DFT results

Task: estimate the r2SCAN+rVV10 result for LaYO2(CN2) (P21/m).
Answer: formation energy per atom -2.4 eV per atom

Task: estimate the r2SCAN+rVV10 result for a neutral Se vacancy in Sr3PbSe4 (Pm-3m) (Se-rich).
Answer: defect formation enthalpy ΔHf 4.1 eV